The (110) surface of TaAsP (space group C2/m) (12.3 Å film) was studied in HSEsol, where its work function equals 5.1 eV.
the CoFe (112̄0) surface (space group P6̄m2) (film thickness 6.1 Å) was studied in DFT (PBEsol) (remark: doubtful), where its work function equals 4.6 eV.
Within DFT (PBE), the neutral germanium vacancy (V(Ge)) in a sheet of Bi₂GeSe₂Te₂ (supercell of 28 atoms) is found to have a work function of 5.2 eV.
Within DFT (PBEsol), the CoCu (112̄0) surface (space group P6̄m2) (film thickness 3.7 Å) is found to have a work function of 3.8 eV.